According to hybrid DFT (HSE06), Al(Ni) in rhombohedral LaNiO3 (1 in 8) (remark: doubtful: the cell isn't fully relaxed) has a density of states within about 0.4 eV of the Fermi energy of 0.052 states/eV per atom, a degree of spin polarisation around EF of 100 %, a net spin magnetic moment per cell of 7 μ_B and a maximum local spin moment of 1.603 μ_B.

At the HSEsol level, N(S) (next to 3 Ta) in TaSn2S2Se4 (#156) (1 in 8) shows a density of states within about 0.4 eV of the Fermi energy of 0.170 states/eV per atom.

At the EV93 level, Fe3Ni3Pt (#107) shows a density of states within about 0.4 eV of the Fermi energy of 0.945 states/eV per atom, a degree of spin polarisation around EF of -59.67 % and a maximum local spin moment of 2.858 μ_B.

According to DFT (PBEsol), Ag(Cu) in Nb4CuSi (#124) (1 in 8) has a density of states within about 0.4 eV of the Fermi energy of 0.876 states/eV per atom.

According to DFT (PBEsol), NbTaGe2Sb2 (#99) has a density of states within about 0.4 eV of the Fermi energy of 0.270 states/eV per atom.

At the WC level, A15 Mo3Ge shows a density of states within about 0.4 eV of the Fermi energy of 0.515 states/eV per atom.

According to HISS, B(i)^{0} in Pd4Ga3Ge (#146) (32-atom cell) has a density of states within about 0.4 eV of the Fermi energy of 0.226 states/eV per atom.

At the DFT (r2SCAN) level, LaYBi (#129) shows a density of states within about 0.4 eV of the Fermi energy of 0.884 states/eV per atom.

At the r2SCAN+rVV10 level, v(Ta)^{0} (site 2 of 2) in Ta2WMoN4 (#156) (32-atom cell) shows a density of states within about 0.4 eV of the Fermi energy of 0.211 states/eV per atom.

According to hybrid DFT (HSE06), Ca2PdNi3As4 (#115) has a density of states within about 0.4 eV of the Fermi energy of 0.405 states/eV per atom.

At the hybrid DFT (HSE06) level, v(Sc)^{0} (11-fold site) in Sc6Sn2Ge (#157) (27-atom cell) shows a density of states within about 0.4 eV of the Fermi energy of 0.826 states/eV per atom.

According to WC, SrCa2Ga2 (P4/mbm) (remark: doubtful) has a density of states within about 0.4 eV of the Fermi energy of 0.772 states/eV per atom.

At the DFT (r2SCAN) level, Si substituting for Ga in CrCo2Ga (Fm-3m) (1 in 8) (remark: doubtful: the average over energy may be far from the value at the Fermi level itself, and can even change the other way) shows a density of states within about 0.4 eV of the Fermi energy of 0.728 states/eV per atom.

At the r2SCAN+SOC level, S(B) (10-fold site) in Mo5B3 (#69) (1 in 12) shows a density of states within about 0.4 eV of the Fermi energy of 0.532 states/eV per atom.

According to HISS, a neutral H interstitial in Y2RuCoSi2 (P-4m2) (24-atom cell) has a density of states within about 0.4 eV of the Fermi energy of 0.336 states/eV per atom.

According to DFT (PBEsol), S(B) in Ni2B (#140) (1 in 8) has a density of states within about 0.4 eV of the Fermi energy of 0.602 states/eV per atom.